Simulation summary

| Crystal | Symmetry | Case | Theory | Computed smallest valence-to-conduction band gap at the same k-point [eV] |
|---|---|---|---|---|
| Sn2MgO3(010) slab | P21/m | thickness t = 4.0 Å | PBE0@PBE | 4.187 |